Computed values

Task: estimate the r2SCAN+rVV10 result for P6/mmm NdGa₂(101̄1) on P6₃/mmc LiO(101̄0) (remark: this method failed a lab check: work of separation).
Answer: work of separation (WoS) 3.07 J m-2

Q: What does r2SCAN+rVV10 with HSE06 band edges give for the Immm Na₂PtO₂(001)/Cmcm YBO₃(100) heterojunction?
A: The VBO (Na₂PtO₂ relative to YBO₃) is 2.36 eV and the CBO (Na₂PtO₂ relative to YBO₃) is -1.57 eV.

Task: estimate the r2SCAN+rVV10 with HSE06 band edges result for R32 Ni₃Se₂(101̄1)/P6₃/mmc WSe₂(0001) (remark: this method failed a lab check: a barrier's change between two metals on one substrate).
Answer: electron injection barrier 0.849 eV and hole injection barrier 0.567 eV

Q: What does r2SCAN+rVV10 with HSE06 band edges give for the P4₂/mnm FeGa₃(001)/Fd3̄m ZnGa₂O₄(100) heterojunction?
A: The VBO (FeGa₃ relative to ZnGa₂O₄) is 3.49 eV and the CBO (FeGa₃ relative to ZnGa₂O₄) is -0.00601 eV.

Q: What does r2SCAN+rVV10 with HSE06 band edges give for an YOI/ZrNI heterobilayer?
A: The CBO (YOI relative to ZrNI) is 1.78 eV.

Task: estimate the r2SCAN+rVV10 with HSE06 band edges result for the F4̄3m ScPdSb(110)/Fm3̄m Xe(110) heterojunction.
Answer: VBO (ScPdSb relative to Xe) 5.08 eV and CBO (ScPdSb relative to Xe) -1.49 eV

Q: What does HSE06+SOC give for an InₓGa₁₋ₓAs (x = 0.625)/In₀.₇₅Ga₀.₂₅As₀.₆₂₅P₀.₃₇₅ heterostructure on a (110) InP substrate?
A: The CBO (In₀.₇₅Ga₀.₂₅As₀.₆₂₅P₀.₃₇₅ relative to In₀.₆₂₅Ga₀.₃₇₅As) is 0.109 eV, the VBO (In₀.₆₂₅Ga₀.₃₇₅As relative to In₀.₇₅Ga₀.₂₅As₀.₆₂₅P₀.₃₇₅) is 0.162 eV, the calculated band gap of In₀.₆₂₅Ga₀.₃₇₅As is 0.553 eV and the calculated band gap of In₀.₇₅Ga₀.₂₅As₀.₆₂₅P₀.₃₇₅ is 0.824 eV.

Task: estimate the r2SCAN+rVV10 result for F4̄3m InP(110) on C2/c Ba₂ZnO₃(001), lattice match 3.
Answer: work of separation (WoS) 1.19 J m-2, minimum interfacial distance 2.11 Å and interfacial dipole 1.87 eV